DFT results

orthorhombic V3GaC (space group Cmcm) was studied in DFT (r2SCAN), where its mass density equals 6.49 g/cm^3, its energy relative to competing phases equals 15 meV per atom, its cohesive energy of the solid equals 5.38 eV/atom and its N(E_F) equals 0.54 per eV per atom.
Within r2SCAN+rVV10, the monoclinic Ag3BiTe4 (001) surface (space group C2/m) is found to have a γ_surf of 0.49 J/m².
Within DFT (r2SCAN), rhombohedral Si2BP (space group R3m) is found to have a compression modulus of 112 GPa.
Within HSE06 fit to orders, cubic MgMo2O4 (space group Fd-3m) (transition: Néel) is found to have a mean-field T_N from exchange constants fitted to magnetic orderings in HSE06 of 692 K and a Weiss temperature θ from exchange constants fitted to HSE06 spin-configuration energies of -2053 K.